[r2SCAN+rVV10] HfO2 (polar orthorhombic, No. 29) doped with La and Nb on 3.12% and 3.12% of the cation sites respectively, fully relaxed Hf30LaNbO64 supercell, one special quasi-random structure: average AIM (Bader) charge of La = 2.14 e, average AIM (Bader) charge of Hf = 2.73 e, average AIM (Bader) charge of Nb = 2.88 e, average AIM (Bader) charge of O = -1.36 e
[r2SCAN+rVV10] La,F-codoped monoclinic HfO2 (P21/c) with La on 3.12% of cation sites and F on 1.56% of anion sites, fully relaxed Hf31LaO63F supercell, one special quasi-random structure: average AIM (Bader) charge of La = 2.15 e, average AIM (Bader) charge of Hf = 2.72 e, average AIM (Bader) charge of O = -1.36 e, average AIM (Bader) charge of F = -0.80 e
[r2SCAN+rVV10] polar orthorhombic (Pca21) Hf0.5Zr0.5O2 with La on 6.25% of the cation sites and compensating vacancies on 1.56% of the O sites, clamped to the polar phase's (111) plane at -3% biaxial strain, in its own lowest orientation, one quasi-random Hf15Zr15La2O63 cell: average AIM (Bader) charge of La = 2.14 e, average AIM (Bader) charge of Hf = 2.72 e, average AIM (Bader) charge of Zr = 2.67 e, average AIM (Bader) charge of O = -1.35 e
[r2SCAN+rVV10] P21/c-phase ZrO2 with 12.5% of cation sites La, 6.25% of cation sites Ge and 3.12% of O sites vacant to compensate charge, fully relaxed Zr26La4Ge2O62 supercell, one special quasi-random structure: average AIM (Bader) charge of La = 2.15 e, average AIM (Bader) charge of Zr = 2.67 e, average AIM (Bader) charge of Ge = 2.49 e, average AIM (Bader) charge of O = -1.34 e
[r2SCAN+rVV10] tetragonal P42/nmc HfO2 with La substituting 6.25% of the cation sites and F substituting 3.12% of the anion sites, fully relaxed Hf30La2O62F2 supercell, one special quasi-random structure: average AIM (Bader) charge of La = 2.15 e, average AIM (Bader) charge of Hf = 2.74 e, average AIM (Bader) charge of O = -1.37 e, average AIM (Bader) charge of F = -0.81 e
[r2SCAN+rVV10] (La, Al)-codoped HfO2 in the antipolar Pbca structure (3.12% and 3.12% cation substitution, respectively, with compensating vacancies at 1.56% of O sites), fully relaxed Hf30LaAlO63 supercell, one special quasi-random structure: average AIM (Bader) charge of La = 2.12 e, average AIM (Bader) charge of Hf = 2.73 e, average AIM (Bader) charge of Al = 2.59 e, average AIM (Bader) charge of O = -1.37 e
[r2SCAN+rVV10] tetragonal P42/nmc phase of HfO2 with La (12.5% of cation sites) and Ge (6.25% of cation sites), charge-balanced by vacancies on 3.12% of the O sublattice, fully relaxed Hf26La4Ge2O62 supercell, one special quasi-random structure (remark: the tetragonal cell is distorted, and is tetragonal only on average): average AIM (Bader) charge of La = 2.15 e, average AIM (Bader) charge of Hf = 2.72 e, average AIM (Bader) charge of Ge = 2.50 e, average AIM (Bader) charge of O = -1.36 e
[r2SCAN+rVV10] tetragonal P42/nmc ZrO2 with La and Ta substituting 6.25% and 6.25% of the cations, respectively, fully relaxed Zr28La2Ta2O64 supercell, one special quasi-random structure: average AIM (Bader) charge of La = 2.16 e, average AIM (Bader) charge of Zr = 2.69 e, average AIM (Bader) charge of Ta = 3.00 e, average AIM (Bader) charge of O = -1.34 e
[r2SCAN+rVV10] non-polar orthorhombic (Pbcn) HfO2 with La on 6.25% of the cation sites, Sc on 6.25% of the cation sites and compensating vacancies on 3.12% of the O sites, stress-free, one quasi-random Hf28La2Sc2O62 cell: average AIM (Bader) charge of La = 2.13 e, average AIM (Bader) charge of Hf = 2.72 e, average AIM (Bader) charge of Sc = 2.12 e, average AIM (Bader) charge of O = -1.37 e
[r2SCAN+rVV10] lanthanum-doped tetragonal ZrO2 (space group P42/nmc) with La on 18.8% of its cation sites and compensating vacancies on 4.69% of its O sites, fully relaxed Zr26La6O61 supercell, one special quasi-random structure (remark: the tetragonal cell is distorted, and is tetragonal only on average; nearer to cubic than to tetragonal): average AIM (Bader) charge of La = 2.16 e, average AIM (Bader) charge of Zr = 2.68 e, average AIM (Bader) charge of O = -1.35 e
[r2SCAN+rVV10] polar orthorhombic (Pca21) HfO2 with La on 3.12% of the cation sites, Gd on 3.12% of the cation sites and compensating vacancies on 1.56% of the O sites, stress-free, one quasi-random Hf30LaGdO63 cell: average AIM (Bader) charge of La = 2.12 e, average AIM (Bader) charge of Hf = 2.73 e, average AIM (Bader) charge of Gd = 2.21 e, average AIM (Bader) charge of O = -1.37 e
[r2SCAN+rVV10] tetragonal P42/nmc HfO2 with La and Ta substituting 6.25% and 6.25% of the cations, respectively, on a (001) polar-phase template at 0% epitaxial strain, in its own energetically favored orientation, one Hf28La2Ta2O64 quasirandom configuration (remark: the tetragonal cell is distorted, and is tetragonal only on average): average AIM (Bader) charge of La = 2.15 e, average AIM (Bader) charge of Hf = 2.73 e, average AIM (Bader) charge of Ta = 3.02 e, average AIM (Bader) charge of O = -1.36 e
[r2SCAN+rVV10] La,F-codoped polar orthorhombic ZrO2 (Pca2₁) with La on 6.25% of cation sites and F on 3.12% of anion sites, fully relaxed Zr30La2O62F2 supercell, one special quasi-random structure: average AIM (Bader) charge of La = 2.17 e, average AIM (Bader) charge of Zr = 2.69 e, average AIM (Bader) charge of O = -1.34 e, average AIM (Bader) charge of F = -0.81 e
[r2SCAN+rVV10] orthorhombic Pca2_1 ZrO2 with La and Ti on 12.5% and 6.25% of the cation sites and compensating V_O on 3.12% of the O sites, fully relaxed Zr26La4Ti2O62 supercell, one special quasi-random structure (remark: the polar phase is strongly distorted): average AIM (Bader) charge of La = 2.15 e, average AIM (Bader) charge of Zr = 2.68 e, average AIM (Bader) charge of Ti = 2.32 e, average AIM (Bader) charge of O = -1.34 e
[r2SCAN+rVV10] orthorhombic Pca2_1 HfO2 with La and Ce on 12.5% and 6.25% of the cation sites and compensating V_O on 3.12% of the O sites, fully relaxed Hf26La4Ce2O62 supercell, one special quasi-random structure (remark: the polar phase is strongly distorted): average AIM (Bader) charge of La = 2.15 e, average AIM (Bader) charge of Hf = 2.72 e, average AIM (Bader) charge of Ce = 2.40 e, average AIM (Bader) charge of O = -1.36 e
[r2SCAN+rVV10] La/W-codoped HfO2 in the antipolar Pbca phase, 12.5 cation% La and 6.25 cation% W, fully relaxed Hf26La4W2O64 supercell, one special quasi-random structure: average AIM (Bader) charge of La = 2.15 e, average AIM (Bader) charge of Hf = 2.72 e, average AIM (Bader) charge of W = 3.11 e, average AIM (Bader) charge of O = -1.34 e